First-principles data

* VWPd$_4$(101) surface in P4/mmm, d$_{slab}$ = 10.6 Å: DFT-HSE06 (remark: doubtful: it includes the strain energy of another functional's geometry) γ$_{surf}$ 1.57 J/m2